Computed values

HSE06 predicts that Ga3AlP2As2 (R3m) (+1% biaxial strain in the (11-20) plane) has a calculated E_g (direct) of 1.884 eV. PBEsol gives tetragonal intermetallic RhIr₂Al₃ (P4/mmm, tetragonal) (in the unit cell of RhNi₂Al₃) an out-of-plane (c-axis) ρλ product of 23.53 10⁻¹⁶ Ω m².